First-principles data

When NaIn3P2Te2 [P-4m2] is calculated with GGA-PBEsol (remark: doubtful: the gap is so narrow that the bands may be inverted), the reciprocal of the direction-averaged inverse hole effective mass is 0.834 mₑ.

We ran GGA-PBEsol on Mg2CdHg4S7 [R3m] ((0001) biaxial strain, ε = +1.5%) and found that its min. optical phonon freq. at Γ (imag. as negative) is 17.31 cm^-1.